{"compound": "ordered Sc2S0.5Se0.5Te2", "space_group": "R3m", "method": "r2SCAN+rVV10", "volumetric mass density [g/cc]": 4.881, "average distance from each atom to its closest neighbor [Å]": 2.793, "unit-cell parameter a [Å]": 3.994, "cell parameter along the c axis [Å]": 59.20, "average distance from the Sc site to its 6 nearest neighbors [Å]": 2.840}
{"compound": "Sc2Pt6B", "space_group": "Fm-3m", "method": "r²SCAN", "volumetric mass density [g/cc]": 15.37, "average distance from each atom to its closest neighbor [Å]": 2.283, "unit-cell parameter a [Å]": 8.191, "average distance from the Sc site to its 12 nearest neighbors [Å]": 2.896}
{"compound": "BeHgGe2N4", "space_group": "C222", "method": "r²SCAN", "volumetric mass density [g/cc]": 5.282, "unit-cell parameter a [Å]": 5.002, "lattice constant b [Å]": 10.50, "cell parameter along the c axis [Å]": 4.919}
{"compound": "CuLuTe2", "space_group": "R-3m", "method": "HSE", "volumetric mass density [g/cc]": 7.831, "average distance from each atom to its closest neighbor [Å]": 2.940, "unit-cell parameter a [Å]": 4.230, "cell parameter along the c axis [Å]": 20.27, "average distance from the Cu site to its 6 nearest neighbors [Å]": 2.910}
{"compound": "SrTiO3", "space_group": "Imma", "method": "r²SCAN", "volumetric mass density [g/cc]": 5.088, "average distance from each atom to its closest neighbor [Å]": 2.097, "unit-cell parameter a [Å]": 5.532, "lattice constant b [Å]": 7.818, "cell parameter along the c axis [Å]": 5.539, "average distance from the Sr site to its 8 nearest neighbors [Å]": 2.729, "observed": "SrTiO3 (isometric, Pm-3m): density = 5.13 g/cm³ (single crystal)"}
{"compound": "CrO", "space_group": "P-62m", "method": "r²SCAN", "remark": "not the ground state", "volumetric mass density [g/cc]": 5.151, "average distance from each atom to its closest neighbor [Å]": 2.033, "unit-cell parameter a [Å]": 5.140, "cell parameter along the c axis [Å]": 2.875, "mean distance between the Cr site and its first-shell neighbors [Å]": 2.115}
{"compound": "Ti2Ir2Zn", "space_group": "P4/mbm", "method": "r²SCAN", "volumetric mass density [g/cc]": 11.47, "average distance from each atom to its closest neighbor [Å]": 2.614, "unit-cell parameter a [Å]": 7.335, "cell parameter along the c axis [Å]": 2.936, "average distance from the Ti site to its 6 nearest neighbors [Å]": 2.610}
{"compound": "RhNi2Cu2Al5", "space_group": "P4mm", "method": "r²SCAN", "volumetric mass density [g/cc]": 6.403, "average distance from each atom to its closest neighbor [Å]": 2.514, "unit-cell parameter a [Å]": 2.940, "cell parameter along the c axis [Å]": 14.47, "average distance from the Rh site to its 8 nearest neighbors [Å]": 2.565}
{"compound": "V4Fe5Al", "space_group": "P4/mmm", "method": "GGA-PBEsol", "volumetric mass density [g/cc]": 7.440, "average distance from each atom to its closest neighbor [Å]": 2.438, "unit-cell parameter a [Å]": 2.828, "cell parameter along the c axis [Å]": 14.23, "average distance from the Al site to its 14 nearest neighbors [Å]": 2.638}
{"compound": "LiInC", "space_group": "P63/mmc", "method": "GGA-PBEsol", "volumetric mass density [g/cc]": 5.039, "average distance from each atom to its closest neighbor [Å]": 2.382, "unit-cell parameter a [Å]": 3.745, "cell parameter along the c axis [Å]": 7.260, "average distance from the In site to its 3 nearest neighbors [Å]": 2.162}
{"compound": "Si3Bi4", "space_group": "P-43m", "method": "r²SCAN", "volumetric mass density [g/cc]": 6.968, "average distance from each atom to its closest neighbor [Å]": 2.727, "unit-cell parameter a [Å]": 6.030, "average distance from the Bi site to its 3 nearest neighbors [Å]": 2.727}
{"compound": "Zr4FeNiBi2", "space_group": "Pm", "method": "r²SCAN", "volumetric mass density [g/cc]": 8.907, "average distance from each atom to its closest neighbor [Å]": 2.632, "unit-cell parameter a [Å]": 5.834, "lattice constant b [Å]": 3.819, "cell parameter along the c axis [Å]": 7.853, "lattice angle β of the conventional cell [degrees]": 107.0}
{"compound": "Pt5Cd", "space_group": "Cmmm", "method": "r²SCAN", "volumetric mass density [g/cc]": 18.99, "average distance from each atom to its closest neighbor [Å]": 2.784, "unit-cell parameter a [Å]": 4.015, "cell parameter along the c axis [Å]": 3.936, "average distance from the Cd site to its 12 nearest neighbors [Å]": 2.829}
{"compound": "V2O5", "space_group": "I4/mmm", "method": "r²SCAN", "volumetric mass density [g/cc]": 3.709, "average distance from each atom to its closest neighbor [Å]": 1.725, "unit-cell parameter a [Å]": 19.16, "cell parameter along the c axis [Å]": 3.547, "mean distance between the V site and its first-shell neighbors [Å]": 1.858, "observed": "V2O5 (Pmmn): density = 3.36 g/cm³ (293 K)"}
{"compound": "K2ScAlF4Cl4", "space_group": "I4/mmm", "method": "HSE", "volumetric mass density [g/cc]": 2.487, "average distance from each atom to its closest neighbor [Å]": 2.261, "unit-cell parameter a [Å]": 5.455, "cell parameter along the c axis [Å]": 16.51, "average distance from the K site to its 8 nearest neighbors [Å]": 3.226}
{"compound": "Mn2Se3", "space_group": "R-3c", "method": "GGA-PBEsol", "volumetric mass density [g/cc]": 6.540, "average distance from each atom to its closest neighbor [Å]": 2.440, "unit-cell parameter a [Å]": 6.106, "cell parameter along the c axis [Å]": 16.36, "average distance from the Se site to its 4 nearest neighbors [Å]": 2.441}
{"compound": "ordered GaTeCl0.5Br0.5", "space_group": "P-1", "system": "P-1 configuration, 50% heteroatomic pairs", "method": "r2SCAN+D3(BJ)", "volumetric mass density [g/cc]": 4.405, "average distance from each atom to its closest neighbor [Å]": 2.369, "unit-cell parameter a [Å]": 9.674, "lattice constant b [Å]": 9.700, "cell parameter along the c axis [Å]": 10.30}
{"compound": "MoAgPt", "space_group": "Cmmm", "method": "r²SCAN", "volumetric mass density [g/cc]": 13.95, "average distance from each atom to its closest neighbor [Å]": 2.755, "unit-cell parameter a [Å]": 3.941, "lattice constant b [Å]": 12.32, "cell parameter along the c axis [Å]": 3.910, "average distance from the Ag site to its 12 nearest neighbors [Å]": 2.835}
{"compound": "AgCuSeO4", "space_group": "I-4", "method": "r²SCAN", "volumetric mass density [g/cc]": 5.260, "average distance from each atom to its closest neighbor [Å]": 1.842, "unit-cell parameter a [Å]": 5.873, "cell parameter along the c axis [Å]": 5.755, "average distance from the Se site to its 4 nearest neighbors [Å]": 1.679}
{"compound": "β-quartz GeO2", "method": "HSE", "volumetric mass density [g/cc]": 3.527, "average distance from each atom to its closest neighbor [Å]": 1.727, "unit-cell parameter a [Å]": 5.382, "cell parameter along the c axis [Å]": 5.891, "average distance from the Ge site to its 4 nearest neighbors [Å]": 1.727, "observed": "GeO2 (α): density = 6.239 g/cm³"}
{"compound": "Y3Pd2Hg4", "space_group": "C2/m", "method": "r²SCAN", "volumetric mass density [g/cc]": 10.50, "average distance from each atom to its closest neighbor [Å]": 2.843, "unit-cell parameter a [Å]": 11.27, "lattice constant b [Å]": 4.648, "cell parameter along the c axis [Å]": 8.976, "lattice angle β of the conventional cell [degrees]": 120.4}
{"compound": "ordered Cd0.5Hg0.5S0.5Se0.5", "space_group": "R3m", "method": "HSE", "volumetric mass density [g/cc]": 6.401, "average distance from each atom to its closest neighbor [Å]": 2.598, "unit-cell parameter a [Å]": 4.266, "cell parameter along the c axis [Å]": 41.87, "average distance from the Hg site to its 4 nearest neighbors [Å]": 2.607}
{"compound": "Zr4CN", "space_group": "I-4m2", "method": "r²SCAN", "volumetric mass density [g/cc]": 6.383, "average distance from each atom to its closest neighbor [Å]": 2.269, "unit-cell parameter a [Å]": 4.578, "cell parameter along the c axis [Å]": 9.704, "average distance from the Zr site to its 3 nearest neighbors [Å]": 2.286}
{"compound": "HfZrAg", "space_group": "P4/nmm", "method": "r²SCAN", "volumetric mass density [g/cc]": 10.04, "average distance from each atom to its closest neighbor [Å]": 2.998}
{"compound": "UNi2", "space_group": "Cmcm", "method": "GGA-PBEsol", "volumetric mass density [g/cc]": 13.42, "average distance from each atom to its closest neighbor [Å]": 2.539, "unit-cell parameter a [Å]": 3.670, "lattice constant b [Å]": 9.332, "cell parameter along the c axis [Å]": 5.135, "mean distance between the Ni site and its first-shell neighbors [Å]": 2.607, "observed": "UNi2 (C14, P63/mmc): density = 13.46 g/cm³"}
{"compound": "MnCoAl", "space_group": "I4mm", "method": "GGA-PBEsol", "volumetric mass density [g/cc]": 6.728, "average distance from each atom to its closest neighbor [Å]": 2.421, "unit-cell parameter a [Å]": 2.798, "cell parameter along the c axis [Å]": 8.883, "average distance from the Al site to its 14 nearest neighbors [Å]": 2.648}
{"compound": "NbW4Co5", "space_group": "P4/mmm", "method": "r²SCAN", "volumetric mass density [g/cc]": 14.11, "average distance from each atom to its closest neighbor [Å]": 2.584, "unit-cell parameter a [Å]": 3.167, "cell parameter along the c axis [Å]": 13.17, "average distance from the Co site to its 8 nearest neighbors [Å]": 2.596}
{"compound": "Pb3Zn2S2Te3", "space_group": "Imm2", "method": "GGA-PBEsol", "volumetric mass density [g/cc]": 6.037, "average distance from each atom to its closest neighbor [Å]": 2.693, "unit-cell parameter a [Å]": 4.359, "lattice constant b [Å]": 4.365, "cell parameter along the c axis [Å]": 34.67, "average distance from the Pb site to its 4 nearest neighbors [Å]": 2.998}
{"compound": "half-Heusler NiMnSb", "space_group": "F-43m", "system": "+1.5% biaxial strain in the (001) plane", "method": "GGA-PBEsol", "volumetric mass density [g/cc]": 7.811, "average distance from each atom to its closest neighbor [Å]": 2.533, "d_min(Ni–first shell) [Å]": 2.533, "maximum first-shell bond length around nickel [Å]": 2.533, "lattice strain Δd/d0 of the (001) planes [%]": -1.411, "observed": "unstrained NiMnSb (C1_b half-Heusler, F-43m): density = 7530 kg/m³"}
{"compound": "Li2HgGeS3Se", "space_group": "P1", "system": "P1 configuration, 67% heteroatomic pairs", "method": "HSE", "volumetric mass density [g/cc]": 4.286, "average distance from each atom to its closest neighbor [Å]": 2.333}
{"compound": "Nb2Co2GeGa", "space_group": "Pmc21", "method": "r²SCAN", "volumetric mass density [g/cc]": 8.796, "average distance from each atom to its closest neighbor [Å]": 2.451, "unit-cell parameter a [Å]": 3.771, "lattice constant b [Å]": 7.067, "cell parameter along the c axis [Å]": 6.320, "average distance from the Ga site to its 9 nearest neighbors [Å]": 2.548}
{"compound": "In2S3", "space_group": "Cm", "method": "HSE", "volumetric mass density [g/cc]": 3.621, "average distance from each atom to its closest neighbor [Å]": 2.426, "unit-cell parameter a [Å]": 17.00, "lattice constant b [Å]": 3.975, "cell parameter along the c axis [Å]": 9.738, "lattice angle β of the conventional cell [degrees]": 114.7, "observed": "In2S3 (I41/amd): density = 4.63 g/cm³"}